{"compound": "NH2 on Mo(110) precovered with 1.1 ethylbenzene molecules per nm²", "system": "1.75 nm² cell, PhEt: ethylbenzene", "method": "r2SCAN+rVV10//rev-vdW-DF2", "remark": "the same calculation in rev-vdW-DF2 missed its lab check on clean surfaces; the clean surface's cell may differ in width", "change in adsorption energy from the clean surface (positive if weaker) [eV]": 0.04}
{"compound": "H2 on CH2CHCHCH2-precovered Ru(0001) (2.0 CH2CHCHCH2/nm²)", "system": "1.02 nm² surface supercell", "method": "r2SCAN+rVV10//rev-vdW-DF2", "remark": "the same calculation in rev-vdW-DF2 missed its lab check on clean surfaces; an adsorbed state may be short-lived; it may split as it lands", "change in adsorption energy from the clean surface (positive if weaker) [eV]": 0.16}